DFT results

crystal, symmetry, method, result
Cs₄CaMg₃F₁₂, R3̄m, r2SCAN, average net Bader charge per Cs atom 0.92 e; average net Bader charge per Ca atom 1.68 e; average net Bader charge per Mg atom 1.79 e; average net Bader charge per F atom -0.89 e
V₄NiRh₄, I4/mmm, r2SCAN, average net Bader charge per V atom 0.86 e; average net Bader charge per Ni atom -0.19 e; average net Bader charge per Rh atom -0.81 e
NaLiHfO₃, C2/c, r2SCAN, average net Bader charge per Na atom 0.86 e; average net Bader charge per Li atom 0.90 e; average net Bader charge per Hf atom 2.66 e; average net Bader charge per O atom -1.47 e
C15H6F3NO6S, P-1, r2SCAN+rVV10, average net Bader charge per C atom 0.42 e; average net Bader charge per H atom 0.21 e; average net Bader charge per O atom -1.25 e; average net Bader charge per N atom -1.28 e; average net Bader charge per S atom 3.32 e; average net Bader charge per F atom -0.66 e
TaPd2Ag, P4/mmm, r2SCAN, average net Bader charge per Ta atom 1.13 e; average net Bader charge per Pd atom -0.58 e; average net Bader charge per Ag atom 0.03 e
Mn₂Te₃Se, Pm, r2SCAN+rVV10, average net Bader charge per Mn atom 0.93 e; average net Bader charge per Te atom -0.38 e; average net Bader charge per Se atom -0.72 e
K(IF₅)₂(HF₂), I4/mcm, r2SCAN, average net Bader charge per K atom 0.93 e; average net Bader charge per H atom 0.74 e; average net Bader charge per I atom 3.22 e; average net Bader charge per F atom -0.68 e
Bi₂MoO₆, Pbca, r2SCAN, average net Bader charge per Bi atom 2.01 e; average net Bader charge per Mo atom 2.90 e; average net Bader charge per O atom -1.15 e
Na₂Ti₃Cl₈, C2/m, r2SCAN+U, average net Bader charge per Na atom 0.89 e; average net Bader charge per Ti atom 1.54 e; average net Bader charge per Cl atom -0.80 e
LaNi₂Al, P6₃/mmc, r2SCAN, average net Bader charge per La atom 1.38 e; average net Bader charge per Ni atom -1.37 e; average net Bader charge per Al atom 1.35 e
Fr₂ZnSe₂, Ibam, r2SCAN+rVV10, average net Bader charge per Fr atom 0.77 e; average net Bader charge per Zn atom 0.75 e; average net Bader charge per Se atom -1.15 e
Mg₅Ag₄In, P4/mmm, r2SCAN, average net Bader charge per Mg atom 1.54 e; average net Bader charge per Ag atom -1.61 e; average net Bader charge per In atom -1.26 e
Rh₅Ga₄Ge, P4/mmm, r2SCAN, average net Bader charge per Rh atom -0.61 e; average net Bader charge per Ga atom 0.66 e; average net Bader charge per Ge atom 0.42 e
C₁₄H₁₄CuIN₂O₂, Pc, r2SCAN+rVV10, average net Bader charge per N atom -1.31 e; average net Bader charge per H atom 0.08 e; average net Bader charge per Cu atom 0.60 e; average net Bader charge per C atom 0.27 e; average net Bader charge per O atom -1.19 e; average net Bader charge per I atom -0.53 e
TiNiB, Cmcm, r2SCAN, average net Bader charge per Ti atom 1.52 e; average net Bader charge per Ni atom -0.55 e; average net Bader charge per B atom -0.97 e
V₄CoGaC₂, P6̄m2, r2SCAN, average net Bader charge per V atom 1.21 e; average net Bader charge per Co atom -0.71 e; average net Bader charge per Ga atom -0.63 e; average net Bader charge per C atom -1.76 e